Compound, Symmetry, Case, experiment, Method, Formation energy [eV/atom]
AlAsIn2Sb2, No. 119, -, -, DFT-PBEsol, -0.11
Cl6Li2Pt, No. 225, -, -, DFT-PBEsol, -0.97
ScAlN2, R-3m, -, -, DFT-PBEsol, -1.66
CsCl-type AgLi, No. 221, -, -, LAK, -0.11
NRuW, No. 160, -, -, DFT-r2SCAN, 0.05
Sc2Si, P63/mmc, -, -, DFT-PBEsol, -0.63
Mg2Te3Zn, No. 119, -, -, DFT (LDA), -0.67
TaNbC2, R-3m, -, -, PET-OMAD-S (machine-learned potential), -0.66
LaPb3, No. 221, -, "formation enthalpy = -206 kJ/mol (AuCu3 type, 298 K, calorimetry)", SCAN, -0.65
NiPd, I41/amd, -, -, PET-OMat-S (machine-learned potential), 0.03
lanthanum hexaboride, No. 221, -, "formation enthalpy = -400 kJ/mol, or -0.592 eV/atom (cubic hexaboride)", DFT-PBE, -0.56
Cu2GaO4Sc, No. 166, "superlattice, 1/1 stacking", -, DFT-r2SCAN, -2.05